Computed values

| crystal | symmetry | case | theory | remark | surface formation energy [J/m2] |
|---|---|---|---|---|---|
| Au6Ag2Zn3 | C2/m | (100) surface, 13.9 Å film | SG4 | doubtful: it includes the strain energy of another functional's geometry | 1.26 |
| TaNi3 | R-3m | (0001) surface, 19.2 Å film | PET-OMat-S (machine-learned potential) | - | 2.10 |
| Mg$_4$PdBi(001) | No. 15 | slab thickness = 7.9 Å | PBEsol | - | 0.88 |
| V11Fe | Immm | (001) surface, 12.4 Å film | HISS | doubtful: it includes the strain energy of another functional's geometry | 2.88 |
| BaPbHgO$_2$Br$_2$(010) | No. 8 | slab thickness = 8.2 Å | PBEsol | - | 0.36 |
| WMo$_2$Co$_2$(110) | No. 107 | slab thickness = 4.4 Å | mBEEF | doubtful: it includes the strain energy of another functional's geometry | 2.73 |
| Cd4HgS3Se2 | R3m | (010) surface, 8.4 Å film | Stillinger-Weber (force field) | - | 0.80 |
| Ca3AgIn2 | P4/mmm | (110) surface, 5.2 Å film | r²SCAN+SOC | doubtful: it includes the strain energy of another functional's geometry | 0.64 |
| Y$_2$ScCu$_3$(101) | No. 123 | slab thickness = 12.7 Å | r²SCAN | - | 1.53 |
| MgAgCu(001) | No. 129 | slab thickness = 10.0 Å | r²SCAN | - | 1.06 |
| lead sesquioxide (Pb$_2$O$_3$) | No. 14 | (001) surface plane, slab thickness = 3.6 Å | LDA | doubtful: it includes the strain energy of another functional's geometry | 0.81 |
| Ti2Pt3Cu3 | R32 | (10-10) surface, 6.1 Å film | HSE12s | doubtful: it includes the strain energy of another functional's geometry | 1.91 |